[PBEsol] H/Si(110) (H-capped everywhere but the reacting site), band of the antisymmetric deformation of GeH3 bonded to Si (4 modes per cell) at the reacting site after the step Ge2H6(g) → GeH3* + GeH3* (at two top atoms that face each other across a trough (bare Si and bare Si)), lateral cell size 1.3 nm² (remark: not checked against measurements; the product may have lower forms): IR intensity per cell from the dynamic dipole normal to the surface = 1.5 km/mol
[PBEsol] amorphous InGaZnO4 surface with 6.9 OH groups per nm², band of the bend of OH bonded to Ga and In (one mode per cell) at the reacting site after the step O-H* + O-HfCl3* → (O)2HfCl2* + HCl (earlier: HfCl4 binds at O-H and loses Cl as HCl), lateral cell size 1.2 nm² (remark: not checked against measurements; one small patch, and a learned potential made the glass; the product may have lower forms; rough, from few k-points): absolute IR intensity A per cell (E ∥ surface, both directions summed) = 250 km/mol